MeCHO adsorbed on bare Co(0001), coverage 1.19 per nm², intact by rev-vdW-DF2 → shortest C_ads–Co_surf bond distance 1.99 Å